Computed values

We ran r²SCAN+U on orthorhombic FeOF (Pnma) and found that its shear elastic modulus is 39 GPa and its Young's modulus of elasticity is 103 GPa.
When trigonal Al2Mo4O9 (P-3c1) is calculated with r²SCAN+U, the shear elastic modulus is 91 GPa and the Young's modulus of elasticity is 239 GPa.
We ran r²SCAN on orthorhombic LiCN (Cmcm) and found that its shear elastic modulus is 78 GPa and its Young's modulus of elasticity is 188 GPa.
We ran r²SCAN+U on MnFeO3 (Cc) and found that its shear elastic modulus is 78 GPa and its Young's modulus of elasticity is 206 GPa.
When hexagonal HfTiCrMn3 (P63mc) is calculated with r²SCAN, the shear elastic modulus is 82 GPa and the Young's modulus of elasticity is 178 GPa.
When rhombohedral HfNbWFe3 (R3m) is calculated with r²SCAN, the shear elastic modulus is 76 GPa and the Young's modulus of elasticity is 200 GPa.
We ran r²SCAN on orthorhombic VPd2 (Immm) and found that its shear elastic modulus is 78 GPa and its Young's modulus of elasticity is 204 GPa.
We ran r²SCAN on B2 MnNi (Pm-3m) and found that its shear elastic modulus is 68 GPa and its Young's modulus of elasticity is 177 GPa.
When orthorhombic MgB4O7 (Ama2) is calculated with r²SCAN+rVV10, the shear elastic modulus is 149 GPa and the Young's modulus of elasticity is 362 GPa.
We ran r²SCAN+rVV10 on monoclinic RbInTe2 (C2/c) and found that its shear elastic modulus is 5 GPa and its Young's modulus of elasticity is 14 GPa.
We ran r²SCAN+U on triclinic LiMn4FeW2O12 (P1) and found that its shear elastic modulus is 57 GPa and its Young's modulus of elasticity is 152 GPa.
When tetragonal Y4Zr4O5N4I6 (P-4m2) is calculated with r²SCAN+rVV10, the shear elastic modulus is 26 GPa and the Young's modulus of elasticity is 65 GPa.